Simulation summary

| Formula | Case | Functional | Remark | Fermi-level position of the 0/-1 charge-state crossover above the β-Ga2O3 VBM [eV] | Fermi-level position of the -1/-2 charge-state crossover above the β-Ga2O3 VBM [eV] |
|---|---|---|---|---|---|
| O vacancy with 2 N in place of 2 O beside it near the interface of amorphous Al2O3 on β-Ga2O3(-201) | at a depth of 1.1 Å inside the β-Ga2O3, measured from interface 1 | DFT-r2SCAN | one site in one model; a metastable level in HSE06; the same calculation in HSE06 missed its lab check | 2.28 | 2.36 |